Sc(SeH)Se (Pmn21) was studied in r2SCAN+rVV10, where its hole effective mass along a equals 0.22 m0, its hole effective mass along the c axis equals 0.58 m0 and its b-axis hole mass m$_h$,b equals 2.0 m0.

Within r2SCAN+U+rVV10, monoclinic Al$_2$VBr$_8$ (No. 15) is found to have a closest Al–Br contact distance of 2.26 angstrom and a closest V–Br contact distance of 2.65 angstrom.

monoclinic Ni$_2$Pd$_8$Al (No. 12) was studied in r2SCAN, where its total magnetic moment per atom equals 0.30 μB per atom.

Zr6CuO (P-1) was studied in r2SCAN, where its abs. cross section per particle volume (small sphere in water, 400–700 nm) equals 14 μm²/μm³ and its abs. cross section per particle volume (small sphere in water, 700–1350 nm) equals 4.7 μm²/μm³.

Within r2SCAN, orthorhombic HfVFe (No. 74) (remark: metallic, and in good metals electrons carry most of the heat) is found to have a K/μ of 1.73, a speed of longitudinal sound waves of 4.79 km s⁻¹, a transverse speed of sound of 2.74 km s⁻¹, an average sound velocity of 3.04 km s⁻¹, a Debye temp. of 365 K and a κ$_L$,min of 0.93 W m⁻¹ K⁻¹.

MgAu2Sn (Cmcm) was studied in r2SCAN, where its DOS at the Fermi level (SOC included) equals 0.33 per eV per atom.

monoclinic Rb$_6$HBr$_3$Cl$_2$ (No. 12) was studied in r2SCAN+rVV10, where its hull distance equals 15 meV atom⁻¹, its cohesive energy of the solid equals 2.98 eV/atom and its crystallographic density D$_x$ equals 3.14 g/cc.

Within r2SCAN+rVV10, C6H5NO4S (P21/c) is found to have an electron effective mass m* of 6.40 m0.

Within r2SCAN, Hf3TiFe4 (P4/mmm) is found to have a Hf 5d PDOS per atom integrated over occupied states of 3.2, a centroid of the occupied Hf 5d PDOS (E$_F$ = 0) of -2.53 eV, a Ti 3d PDOS per atom integrated over occupied states of 2.9, a centroid of the occupied Ti 3d PDOS (E$_F$ = 0) of -1.93 eV, a Fe 3d PDOS per atom integrated over occupied states of 7.0 and a centroid of the occupied Fe 3d PDOS (E$_F$ = 0) of -1.71 eV.

Within r2SCAN+rVV10, rhombohedral RhSe$_6$Cl$_3$ (No. 167) is found to have a formation enthalpy of -0.41 eV/atom.

tetragonal YFe$_2$Si$_2$B (No. 123) was studied in r2SCAN, where its ⟨q$_{Bader}$⟩(Y) equals 1.68 e, its ⟨q$_{Bader}$⟩(Fe) equals 0.00 e, its ⟨q$_{Bader}$⟩(Si) equals -0.50 e and its ⟨q$_{Bader}$⟩(B) equals -0.69 e.

Within r2SCAN, Ir₃ZnB₂ (#51) is found to have a real part of the relative permittivity at 633 nm of 5.1 and an absorptive part ε$_2$ of the complex permittivity for 633 nm light of 13.

tetragonal Ra$_2$NiN$_2$ (No. 139) was studied in r2SCAN, where its electron density-of-states effective mass equals 1.0 m0, its 300 K effective density of conduction-band states N$_C$ equals 2.6e+19 cm⁻³, its energy distance to the next-lowest conduction band with the same spin orientation equals 0.26 eV, its effective mass of holes equals 11 m0, its m$_{dh}$* equals 14 m0 and its effective density of states at the valence band edge at 300 K equals 1.3e+21 cm⁻³.

orthorhombic VAl (No. 51) was studied in r2SCAN, where its ε$_2$ at 3 eV excluding the intraband (Drude) term equals 16 and its ε$_2$ at 5 eV excluding the intraband (Drude) term equals 10.

ZrTiMo (Imma) was studied in r2SCAN, where its d$_{NN}$(Mo–Mo) equals 2.58 angstrom, its closest Ti–Mo contact distance equals 2.69 angstrom and its closest Zr–Mo contact distance equals 3.08 angstrom.

Within r2SCAN+rVV10, monoclinic C$_8$H$_{12}$HgN$_2$S$_2$ (No. 15) is found to have an electron effective mass m* of 0.50 m0.

Within r2SCAN+U, Na2Ni(SO4)2·4H2O (P21/c) is found to have a total magnetic moment per atom of 0.08 μB per atom.

Within r2SCAN+rVV10, triclinic C$_8$H$_{19}$ClGaN (No. 2) is found to have a m$_e$* at 4° from [110] of 0.82 m0, a m$_e$* at 20° from [1$\bar{1}$$\bar{1}$] of 1.2 m0 and a m$_e$* at 4° from [1$\bar{1}$1] of 6.2 m0.

Cs2In2As2O7 (Imm2) was studied in r2SCAN, where its mean Cs Bader volume equals 39.4 Å3, its mean In Bader volume equals 16.2 Å3, its mean As Bader volume equals 23.1 Å3 and its mean O Bader volume equals 18.4 Å3.

tetragonal CaCu$_2$Si$_8$O$_{20}$ (No. 114) was studied in r2SCAN shifted to the HSE06 gap, where its refractive index at 589 nm (E ⊥ c) equals 1.83 and its refractive index along the c axis at 589 nm equals 1.57.

Within HSE06, cubic MnPuF$_6$ (No. 225) is found to have a calculated electronic band gap of 2.68 eV.

Within HSE06, monoclinic Ba$_2$ScF$_8$ (No. 12) is found to have a largest absolute integrated magnetization in any F atomic sphere of 0.48 μ_B.

Within r2SCAN+rVV10, monoclinic Rb$_2$Sc$_2$PaS$_6$ (No. 12) is found to have a total magnetic moment per atom of 0.09 μB per atom.

La2CuZnSi2 (P-6m2) was studied in r2SCAN, where its Fermi-level DOS projected onto La 5d orbitals (per eV per La atom) equals 1.44, its Fermi-level DOS projected onto La 4f orbitals (per eV per La atom) equals 0.079, its Fermi-level DOS projected onto Cu 3d orbitals (per eV per Cu atom) equals 0.15, its Fermi-level DOS projected onto Zn 3d orbitals (per eV per Zn atom) equals 0.015 and its Fermi-level DOS projected onto Si 3p orbitals (per eV per Si atom) equals 0.30.